{"compound": "Al4As4CdO4Zn3", "space_group": "P1, triclinic", "method": "r2SCAN", "theoretical band gap [eV]": 1.0}